DFT results

C₆H₆IP (P2₁/m)
functional: HSE06+D3
mean distance d_avg of the 2 nearest atoms from the P site: 1.719 Å

Cs₂CdPH (P2₁/m)
functional: DFT-r2SCAN
mean distance d_avg of the 2 nearest atoms from the P site: 2.528 Å

K₄LiCuAsP (Cm)
functional: DFT-HSE06
mean distance d_avg of the 2 nearest atoms from the P site: 2.318 Å